DFT results

| Crystal | System | Method | Remark | O 1s XPS binding energy referred to the vacuum level of the surface before adsorption and calibrated to a single measured peak [eV] | O 1s binding energy shift relative to the substrate peak [eV] | O 1s BE shift from the substrate line (initial-state part only) [eV] | Final-state contribution to the O 1s core-level shift relative to the substrate peak [eV] |
|---|---|---|---|---|---|---|---|
| dried amorphous SiO2, with strained, exposed Si and 1.4 free OH per nm² | O atom (bonded to 2 H, and to Si of the surface; donating an H bond to O) of intact adsorbed H2O, coverage 0.69 per nm² | r2SCAN ΔSCF on r2SCAN+rVV10 geometries | its lab check passed, but had no case like this; one small patch, and a learned potential made the glass; the surface is metastable, as it has a lower form; at best metastable, as a reacted form is lower | 541.67 | 3.50 | 2.67 | 0.83 |